First-principles data

At the r2SCAN level, KIrGe3 (I4mm) shows a Ge p partial density of states at the Fermi level of 0.285 per eV per atom of any kind.